Simulation summary

monoclinic hafnium oxide, C_i, net magnetization 0 μB (q = +4), 1 μB (q = +3), metastable geometry for q = +4 / DD-r²SCAN (remark: one charge is never the lowest (negative U); such values missed their lab check) / vertical luminescence energy for conduction-band electron capture, initial defect charge +4 1.59 eV / vertical electron photoionization energy of the defect in charge state +3 6.05 eV
wurtzite GaN (P63mc), Si on N's site, net spin 1 μB at charge 0 and 0 μB at charge -1 / DD-r²SCAN (remark: such values missed their lab check) / vertical luminescence energy for conduction-band electron capture, initial defect charge 0 1.13 eV / vertical electron photoionization energy of the defect in charge state -1 2.22 eV / vertical luminescence energy for valence-band hole capture, initial defect charge -1 1.47 eV / vertical optical transition energy for hole ionization at q = 0 2.56 eV